Calculated properties

When Mg2TiO4 (R3m) is calculated with r2SCAN, for one domain at 0 K, the absolute value of the piezoelectric charge constant d_33 along the c axis is 1.6 pC/N.
We ran GGA-PBEsol on Ba1 P2 Pa1 (#166) and found that its spin polarization P of the electric current (P < 0 for minority spin) is 0.0 %.
We ran HSE06, of the electrons alone, at long wavelengths on K2(ClF4)(HF2) (P-1) and found that its birefringence is 0.159 and its refractive index is 1.374.
We ran r²SCAN on defect chalcopyrite CdGa2Te4 and found that its net spin moment is 0.00 μB/atom.